Calculated properties

Compound; Symmetry; Case; Theory; Remark; Result
TiNbAu; P4/nmm; neutral Au-on-Nb antisite defect, supercell of 24 atoms; HSE06; -; DOS within ~0.4 eV of E_F 0.583 states/eV per atom
Hf6CN; P-31c; neutral H interstitial, supercell of 32 atoms; r²SCAN; -; DOS within ~0.4 eV of E_F 0.606 states/eV per atom
Mg3Ni4P4; C2/m; neutral Mg monovacancy (6-fold site), supercell of 33 atoms; r2SCAN+rVV10; -; DOS within ~0.4 eV of E_F 0.404 states/eV per atom
CaIr2Al9; P6/mmm; Cu replacing Ir, 25% Cu doping; r2SCAN+D3(BJ)-ATM; -; DOS within ~0.4 eV of E_F 0.242 states/eV per atom
Mg14InBi; P-6m2; Li substituting for Mg (next to 1 Bi, 1 In and 10 Mg), 1 in 42; GGA-PBEsol; doubtful; DOS within ~0.4 eV of E_F 0.415 states/eV per atom
Sc5SiS4; I4/m; -; r²SCAN; -; DOS within ~0.4 eV of E_F 0.422 states/eV per atom
Zr2NiGe2; C2/m; Pd replacing Ni, 1 out of 6; GGA-PBEsol; -; DOS within ~0.4 eV of E_F 0.523 states/eV per atom
A15 Cr3Rh; -; Ni replacing Cr, 1 out of 24; GGA-PBEsol; -; DOS within ~0.4 eV of E_F 1.333 states/eV per atom
ScIrRh6; Fm-3m; neutral Sc monovacancy, supercell of 32 atoms; HSE06; -; DOS within ~0.4 eV of E_F 0.664 states/eV per atom
YPtGa4; Cmcm; -; GAM; -; DOS within ~0.4 eV of E_F 0.281 states/eV per atom
TaIrAl; P-62m; neutral Al-on-Ta antisite, 27-atom cell; LAK; -; DOS within ~0.4 eV of E_F 0.373 states/eV per atom
NiZrGeAs; P4/nmm; Co replacing Ni, 1 out of 8; BEEF-vdW; -; "DOS within ~0.4 eV of E_F 0.566 states/eV per atom; spin polarization P close to the Fermi level -11.14 %; total magnetic moment per cell 2.818 Bohr magnetons; largest atomic spin magnetic moment 1.168 Bohr magnetons"
Zr2TiCN2; P3m1; Mo replacing Zr (next to 3 C and 3 N), 25% Mo doping; HSE06; -; DOS within ~0.4 eV of E_F 0.266 states/eV per atom
distrontium cuprate; Immm; Sb replacing Cu, 1 out of 5; BEEF-vdW; doubtful: the average over energy may be far from the value at the Fermi level itself, and can even change the other way; DOS within ~0.4 eV of E_F 0.149 states/eV per atom
GeSi6C; Amm2; -; LDA; -; DOS within ~0.4 eV of E_F 0.114 states/eV per atom
La4Si2Sb; I-42d; Ni replacing Si, 1 out of 8; mBEEF; -; DOS within ~0.4 eV of E_F 0.667 states/eV per atom